{"formula": "Cs3RbCu2P2", "sg": "Pm", "xc": "DD-r2SCANH", "theoretical smallest direct gap [eV]": 2.018}
{"formula": "Al4AsP3", "sg": "Pmm2", "xc": "MACE-MPA-0 (machine-learned potential)", "remark": "without LO-TO splitting", "highest zone-center phonon [cm⁻¹]": 420}
{"formula": "Cd5HgTe6", "sg": "P31m", "xc": "PBEsol", "longitudinal speed of sound in a polycrystal [km/s]": 3.102, "transverse speed of sound in a polycrystal [km/s]": 1.488, "elastic Debye temperature [K]": 153.4}
{"formula": "Ti3Ir2Ga3", "sg": "P-62m", "xc": "LDA (VWN)", "density of states within about 0.2 eV of the Fermi level [states/eV per atom]": 0.439}